Computed values

formula  symmetry  case  method  nearest-neighbour Gd–As distance, charge state 0 [Å]  Gd dopant offset from the lattice site at q = 0 [Å]
luzonite Ga3AlAs4  P-43m  Gd on Al's site, an ordered alloy  hybrid DFT (HSE06)  2.75  0.05
Al2SbAs  P-4m2, #115  Gd(Al) center, ordered phase of the alloy  DD-RSH-CAM  2.78  0.27